First-principles data

Q: What does r²SCAN give for trigonal LaNb₇O₁₉ (space group P321)?
A: The net magnetic moment is 0.00 μB per atom.

Task: estimate the r²SCAN result for rhombohedral Ag₁₆HgSr₂ (space group R3m).
Answer: net magnetic moment 0.00 μB per atom

Task: estimate the r²SCAN result for rhombohedral Al₃ZnZr₂ (space group R3̄m).
Answer: net magnetic moment 0.00 μB per atom

Task: estimate the r²SCAN+rVV10 result for tetragonal GeLa₅S₄ (space group I4/m).
Answer: net magnetic moment 0.00 μB per atom